## Ag4AuSnBiSb (I212121)
r²SCAN results
DOS within ~0.4 eV of EF: 0.338 states/eV per atom

## CaMgNiGe₂ (I4̄m2), neutral interstitial oxygen, 25 atoms per supercell
PBEsol results
DOS within ~0.4 eV of EF: 0.442 states/eV per atom

## LaPo (Fm3̄m)
HSEsol results
DOS within ~0.4 eV of EF: 0.650 states/eV per atom

## TiAu₂Sn (P4/mmm), neutral titanium-on-tin antisite defect, 32 atoms per supercell
PBEsol results
DOS within ~0.4 eV of EF: 0.795 states/eV per atom

## Ir₂Ni (Pnma), neutral iridium vacancy (site 2 of 2), 24 atoms per supercell
r²SCAN results
DOS within ~0.4 eV of EF: 1.323 states/eV per atom

## GeBi₂Se₄ (R3̄m), neutral germanium-on-bismuth antisite defect, +0.8% biaxial strain in the (0001) plane of the ordered structure, 28-atom supercell
PBEsol results
DOS within ~0.4 eV of EF: 0.413 states/eV per atom

## CsCl-type RuAl
r2SCAN+rVV10 results
DOS within ~0.4 eV of EF: 0.728 states/eV per atom

## Ir₇Rh (Fm3̄m), gold atom occupying an iridium lattice site (next to 10 Ir and 2 Rh), substitution level 1/28
TM results
DOS within ~0.4 eV of EF: 0.995 states/eV per atom